DFT (r2SCAN) run on amorphous Ga-Zn oxide (Ga:Zn = 5:1), O atom (bonded to 3 Ga; 3.98 Å from the defect) at an O vacancy (charge 0; the missing O was bonded to 3 Ga; nearest metals Ga at 1.6 Å, Ga at 1.7 Å, Ga at 2.3 Å, Ga at 3.2 Å and Ga at 3.3 Å) (remark: such values missed their lab check; a learned potential made the glass; includes a lasting rearrangement of the glass) finished: quadrupole coupling C_Q of ¹⁷O = 3.80 MHz, field-gradient asymmetry η = 0.15
r2SCAN-D4//ωB97X-D3(BJ) run on gas-phase ion-pair formation e⁻ + SiCl2(NMe2) → SiCl2⁻ + NMe2⁺ (rearranged) + e⁻ (remark: not checked against measurements) finished: thermochemical threshold energy at 0 K = 6.98 eV
PBE0-D3(BJ)//ωB97X-D3(BJ) run on the gas-phase dissociation Zr(GeH3)(NMe2)3 → Zr(GeH3)(NMe2)2 + NMe2 (remark: not checked against measurements) finished: bond dissociation energy at 0 K = 3.88 eV
finite-field PBEsol run on hydroxylated m-HfO2(-111) surface (OH coverage: 2.3 nm⁻² terminal, 2.3 nm⁻² bridging), those unreacted O-H bonds that were held in place (3 per cell) around the step OH* + EtSH → SEt* + H2O, 1.3 nm² cell (remark: not checked against measurements; the product may have lower forms; each bond is taken as a local mode) finished: summed infrared intensity of their stretches (after the step, field normal to the surface) = 40 km/mol